First-principles data

Compound  Space group  observed  Functional  Formation energy [eV atom⁻¹]
Pd7Zn8  Immm  -  r²SCAN  -0.56
K4Zn7Sn6Sb10  R3c, no. 161  -  HSE  -0.24
Sc2TcCu  Pmma, no. 51  -  r²SCAN  -0.21
NaGeNbO5  P21/c, no. 14  -  r2SCAN+rVV10  -2.44
Pd5Al3  Pbam  -  r²SCAN  -0.85
Ba2CuO3  P42/mmc, no. 131  -  r2SCAN+U  -2.23
KDy2CuO4  P2/m, no. 10  -  r2SCAN+U  -2.85
SrCrO4  I41/a, no. 88  SrCrO4 (monoclinic, P21/c): formation enthalpy = -1435 kJ/mol  r²SCAN  -2.54
Sc3B4O  Imm2  -  r²SCAN  -1.25
Ba2SrIr2O9  P63/mmc, no. 194  -  HSE  -1.66
K2Na6PdGa  P4/nmm, no. 129  -  r²SCAN  -0.12
(As2F2)(AsCl3)6  P-1, no. 2  -  rev-vdW-DF2  -0.85
Ba3Mn7O10  Pmmm  -  r2SCAN+U  -2.25
Al3AsP2  I-4m2, no. 119  -  HSE  -0.69
GaSe2  I41, no. 80  -  r²SCAN  -0.50
ZnSb2  P43212, no. 96  -  r²SCAN  0.00